Formula	Symmetry	Functional	Mean atomic volume [Å^3/atom]
Li3MnScTiO6	C2, No. 5	r2SCAN+U	9.8